crystal	functional	energy from the start [eV]
Si: silicon with 1 Pd and 2 H added, and 1 Si removed, in charge state −1, structure 606cb8	PBEsol	-0.65
HfO2: monoclinic HfO2 with 3 C, 1 F and 1 H added, and 3 O removed, in charge state +2, structure eeb7d3	PBEsol	-4.68